| compound | space group | case | method | remark | result |
|---|---|---|---|---|---|
| AlTiIrNb | F-43m | - | PBEsol | not the ground state | density of states within about 0.2 eV of the Fermi energy 1.030 states/eV per atom; Fermi velocity averaged over the Fermi surface 2.409 10⁵ m/s; degree of spin polarisation around E_F -0.67 %; maximum spin magnetic moment on a single atom 1.149 μ_B |
| MgBa3Ge2 | Pn-3m | - | PET-OMAD-S (machine-learned potential) | doubtful: the cell and its end members may not have kept one structure | energy of mixing ΔE_mix (reference states: Mg2Ge and Ba2Ge, both in space group Fm-3m) 124.4 meV/atom |
| SiS2 | P21/c | - | PET-OMAD-S+D3(BJ) (machine-learned potential) | - | lowest Γ-point phonon frequency excluding acoustic modes (imaginary reported as negative) 89.21 cm⁻¹ |
| RbBeP | P63/mmc | - | LDA | doubtful: it includes the strain energy of another functional's geometry | enthalpy of formation -0.41 eV per atom |
| AuAsTe4 | C2/m | at 1.5 GPa | r2SCAN | without LO-TO splitting | highest phonon wavenumber at q = 0 (without LO–TO splitting) 157 cm⁻¹ |
| Ca2SrBa3F6 | C2/m | - | HSE06 | - | energy of mixing ΔE_mix (reference states: BaCaF2 and BaSrF2, both in space group R-3m) 1.541 meV/atom |
| Mg3Hf2TiZr3Pd3 | Cmm2 | - | r2SCAN+SOC | - | atomic volume 19.5 Å3/atom |
| PbBaI | R-3m | +2% uniaxial strain along [11-20] | r2SCAN+rVV10 | - | atomic volume 43.6 Å3/atom |
| ordered Sn0.4Si0.4Ge0.2 | R3m | -2.4% uniaxial strain along [0001] | PET-OMat-S (machine-learned potential) | without LO-TO splitting | highest phonon wavenumber at q = 0 (without LO–TO splitting) 383 cm⁻¹ |
| NbCrSr2O6 | C2/m | +3% uniaxial strain along [010] | PBEsol | not the ground state | total magnetic moment per atom 0.30 Bohr magnetons per atom |
| Pt5Mo | P-62m | - | r2SCAN | - | electrical resistivity at 300 K 53.2 μΩ-cm |
| Cd3HgS2Te2 | P3m1 | +1% uniaxial strain along [0001] | Stillinger-Weber (force field) | without LO-TO splitting | highest phonon wavenumber at q = 0 (without LO–TO splitting) 348 cm⁻¹ |
| CdPb4STe4 | R3m | - | HSE06 | without LO-TO splitting | highest phonon wavenumber at q = 0 (without LO–TO splitting) 191 cm⁻¹ |
| PtLuP | P-6m2 | on the lattice of YPtP | HSE06 | - | density of states within about 0.2 eV of the Fermi energy 0.288 states/eV per atom; Fermi velocity averaged over the Fermi surface 7.291 10⁵ m/s |
| MgK2H3F | Immm | +1% biaxial strain in the (001) plane | LDA | - | strain-induced change in total energy 0.560 meV/atom; mean in-plane stress (negative in compression) 0.804 GPa |
| Ir3Co2Ti3 | P-62m | - | optB88-vdW | - | density of states within about 0.2 eV of the Fermi energy 0.892 states/eV per atom |